Calculated properties

PBE gives Ga<sub>2</sub>Ag<sub>3</sub>Co<sub>3</sub> in Pmmm, #47 a lattice parameter along the a axis of 3.908 Å, a unit-cell parameter b of 4.010 Å, a cell parameter along the c axis of 7.435 Å, a density of 9.120 g cm⁻³ and a mean nearest-neighbour distance of 2.596 Å.
PBEsol gives Na<sub>6</sub>CS in Pmmm, #47 (at 3 GPa) a lattice parameter along the a axis of 4.644 Å, a unit-cell parameter b of 5.010 Å, a cell parameter along the c axis of 8.040 Å, a density of 1.616 g cm⁻³, a mean nearest-neighbour distance of 2.489 Å and a shortest Na nearest-neighbour distance of 2.433 Å.
PBE gives Ta3W2Ru5 in P2/m (+1% biaxial strain in the (001) plane) a lattice parameter along the a axis of 7.037 Å, a unit-cell parameter b of 3.031 Å, a cell parameter along the c axis of 7.471 Å, a density of 14.89 g cm⁻³, a mean nearest-neighbour distance of 2.641 Å and a shortest Ru nearest-neighbour distance of 2.621 Å.
LDA predicts that hexagonal GeO<sub>2</sub> (+2.4% biaxial strain in the (0001) plane) has a lattice parameter along the a axis of 4.994 Å, a cell parameter along the c axis of 5.582 Å, a density of 4.324 g cm⁻³, a mean nearest-neighbour distance of 1.755 Å, a shortest O nearest-neighbour distance of 1.755 Å and a maximum first-shell bond length around oxygen of 1.761 Å. Measurements on unstrained GeO2 (hexagonal quartz-like, P3121) find a density of 4.28 g/cm³. Measurements on unstrained GeO2 (quartz type, P3121) find a = 4.972, c = 5.648 Å.